Q: What does PBEsol (partly with r2SCAN force constants) + T-matrix give for Hf on Si's site in 3C-SiC (space group F-43m) (neutral) (remark: not checked against measurements; from a small supercell, whose images affect the defect strongly)?
A: The lowest phonon scattering resonance frequency (sharp or broad) from phase-shift analysis is 3.5 THz.